Calculated properties

CoAg2Cu [P3m1], Cd substituting for Cu (next to 3 Ag, 3 Co and 6 Cu), 8.33% Cd | r²SCAN (remark: doubtful: the cells may differ in a second way, such as a distortion that only some of them made, so their differences needn't come from the stated change) | ⟨d⟩ from the doped site to its 12 NNs 2.766 Å
AgAl [P3m1, no. 156], zinc incorporated on the aluminum sublattice ($\mathrm{Zn_{Al}}$) (site 1 of 3), 8.33% Zn | mBEEF | DOS within ~0.4 eV of E$_F$ 0.296 states/eV per atom
CaLa$_4$N$_4$ [I4/m, no. 87], (001) surface, 10.5 Å film | SG4 | DOS within ~0.2 eV of E$_F$ 0.505 states/eV per atom
W6SeS3 [Amm2] | HISS | DOS within ~0.4 eV of E$_F$ 0.575 states/eV per atom
ZrTiZnGa [I$\bar{4}$m2, no. 119] | SG4 | DOS within ~0.4 eV of E$_F$ 0.786 states/eV per atom
Mg$_2$Al$_2$S$_3$Te$_2$ [P$\bar{3}$m1, no. 164] | rev-vdW-DF2 (remark: doubtful: it includes the strain energy of another functional's geometry) | ΔE$_f$ -1.08 eV atom⁻¹
GaAl$_2$As$_3$ [Cmc2$_1$, no. 36], (010) surface, 10.4 Å film | GGA-PBEsol | γ$_{surf}$ 0.67 J/m2
V$_2$FePt$_3$ [Cmmm, no. 65] | r²SCAN (remark: not the ground state) | average volume per atom 14.0 Å³ per atom